crystal  space group  system  theory  remark  result
baddeleyite-type HfO2  -  F_O–Ba_Hf pair, 3-fold Hf-coordinated O site, mean distance 2.08 Å, total magnetic moment 1 μB for q = +2 and 0 μB for q = +1  DFT-r2SCAN  one charge would lose its carrier to a band; the host also self-traps holes; such energies were too low in their lab check  vertical photoionization energy (hole release from charge +2) 1.11 eV
β-Ga2O3  C2/m  Al on Ga's site next to a vacancy of O, on the Ga site with 6 O neighbours at a mean 2.00 Å and the O site with 4 Ga neighbours at a mean 2.01 Å, net spin 0 μB at charge +2 and 1 μB at charge +1, in a metastable form at charge +1  HISS  one charge is never the lowest (negative U); it has rearranged away from the named sites; the pair isn't bound at some charges; such values missed their lab check  vertical photoionization energy (electron release from charge +1) 1.94 eV
rutile (TiO2)  -  Al_Ti, net magnetization 2 μB (q = +1), 1 μB (q = 0)  DD-r2SCAN  depends on the cell's size; the host also self-traps holes; such values missed their lab check  vertical photoionization energy (hole release from charge +1) 1.81 eV